{"formula": "PdCa₂Ge", "sg": "No. 38", "xc": "r2SCAN meta-GGA", "volume [Å³ per atom]": 25.1}
{"formula": "PtHgCuO₄", "sg": "No. 74", "xc": "r2SCAN meta-GGA", "volume [Å³ per atom]": 12.5}
{"formula": "MnSr₂BaCl₈", "sg": "No. 10", "xc": "r2SCAN+U+rVV10", "volume [Å³ per atom]": 30.1}
{"formula": "NpPS", "sg": "No. 8", "xc": "r2SCAN meta-GGA", "volume [Å³ per atom]": 20.6}